According to DFT (r2SCAN), eta-carbide Mo3Ni3C has a density of 9.53 g/cm³, an energy above competing phases of 45 meV/atom, a cohesive energy of 5.54 eV/atom and a states at Fermi level of 1.10 per eV per atom.
According to r2SCAN+D4, Zn8MoP8Se7S16 (Cm) has a density of 3.79 g/cm³ and an energy above competing phases of 150 meV/atom.
At the DFT (r2SCAN) level, Pt2Ga (Pmma, no. 51) shows a density of 17.05 g/cm³, an energy above competing phases of -10 meV/atom, a cohesive energy of 5.29 eV/atom and a states at Fermi level of 0.15 per eV per atom.
According to r2SCAN+rVV10, HoAgSeS (P3m1, no. 156) has a density of 6.57 g/cm³ and an energy above competing phases of 41 meV/atom.
At the r2SCAN+rVV10 level, Mg5O4(OH)2 (P-3m1, no. 164) shows a density of 3.21 g/cm³, an energy above competing phases of 17 meV/atom and a cohesive energy of 4.95 eV/atom.
According to r2SCAN+rVV10, BeSnP2 (I-42d, no. 122) has a density of 3.99 g/cm³, an energy above competing phases of 0 meV/atom and a cohesive energy of 3.91 eV/atom.
According to DFT (r2SCAN), Pr2CuS (Cmcm, no. 63) has a density of 6.30 g/cm³, an energy above competing phases of 19 meV/atom and a states at Fermi level of 0.55 per eV per atom.
According to DFT (r2SCAN), ScAl2CON (P6_3mc, no. 186) has a density of 3.49 g/cm³, an energy above competing phases of 10 meV/atom and a cohesive energy of 6.23 eV/atom.